1. rhombohedral CsPbBr$_3$ (#167), biaxially strained by +1.5% in the (0001) plane: TASK computed E$_g$ 3.39 eV
2. InGa2Al2P5 (Cm): r2SCAN computed E$_g$ 1.80 eV
3. monoclinic CsAg$_2$Cl$_2$I (#11): DD-RSH-CAM computed E$_g$ 4.96 eV
4. rhombohedral ScZn$_3$AlO$_6$ (#160): evGW0@PBEsol computed E$_g$ 4.30 eV
5. CsSbCl6 (R-3), +2.4% biaxial strain in the (0001) plane: HSE06 computed E$_g$ 3.32 eV
6. SrCdO₂ (P4/mmm), keeping the SrCaO₂ lattice: MS-B86bl (remark: doubtful: the gap is so narrow that the bands may be crossed or inverted) computed E$_g$ 0.03 eV
7. Sc3InN4 (Pm-3m), -3% uniaxial strain along [111], other dimensions held: HSE06 computed E$_g$ 1.33 eV
8. hexagonal ZrTa$_2$SiC$_2$ (#186), constrained to the ZrTa$_2$AlC$_2$ lattice: SCAN computed E$_g$ 0.00 eV
9. Zn4SSe3 (P-43m), at 2 GPa: AM05 computed E$_g$ 1.68 eV
10. orthorhombic MnIr$_2$ (#65), [010] axis strained uniaxially by +2.4%: r2SCAN+rVV10 computed E$_g$ 0.00 eV
11. monoclinic Na$_2$TeSOF$_4$ (#8): DD-RSH-CAM+SOC computed E$_g$ 5.79 eV
12. cubic Y$_6$InBiCO (#216): AM05 computed E$_g$ 0.00 eV
13. rhombohedral V$_2$ZnN (#166), constrained to the Ti$_2$ZnN lattice: optB88-vdW computed E$_g$ 0.00 eV
14. trigonal Lu$_3$As$_2$S (#164): HSE06 computed E$_g$ 0.00 eV
15. Mg5CdIr4Ag2 (I4/mmm): HSE06 computed E$_g$ 0.00 eV
16. monoclinic Al$_2$SeS (#10): r2SCAN+D3(BJ) computed E$_g$ 1.49 eV